Simulation summary

According to r2SCAN meta-GGA, the (100) surface of Gd3GaO (space group Pm-3m) (remark: on the Gd2O side of (100), next to Gd) has a dissociation barrier of adsorbed H2 (r2SCAN) of 0.07 eV, an energy of dissociatively adsorbed H2 with adjacent fragments, using the r²SCAN functional of -1.28 eV and a r2SCAN transition-state energy for H2 dissociation of -0.20 eV.

According to r2SCAN meta-GGA, tetragonal PrMg8Zn4(100) (space group I4/mmm) (remark: on the PrMg4 side of (100), next to Pr) has a dissociation barrier of adsorbed H2 (r2SCAN) of 0.38 eV, a dissociative adsorption barrier of gas-phase H2 (r2SCAN) of 0.137 eV and a r2SCAN transition-state energy for H2 dissociation of 0.14 eV.